r2SCAN+rVV10 run on Ba2Ni3Sb4 (space group Ibam) finished: theoretical density = 7.02 g/cc, E_coh = 4.01 eV atom⁻¹, density of states at the Fermi level = 0.597 per eV per atom